DFT results

compound  symmetry  method  remark  energy relative to the C2/m order with 67% unlike pairs [meV/atom]
Pt1 S8 Sn1 Zr2  C2/c  revPBE  doubtful: it includes the strain energy of another functional's geometry  -6.828